First-principles data

Crystal; System; Theory; Hirshfeld atomic charge of Te [e]; Hirshfeld atomic charge of Cl [e]; Hirshfeld charge on the tert-butoxide ligand [e]; Hirshfeld atomic spin population of tellurium; Hirshfeld atomic spin population of chlorine; Spin population on t-BuO (Hirshfeld)
gaseous TeCl(OtBu)⁺; doublet, cation of: (tert-butoxo)chlorotellurium; ωB97X-D3(BJ); 0.81; 0.04; 0.15; 0.72; 0.11; 0.17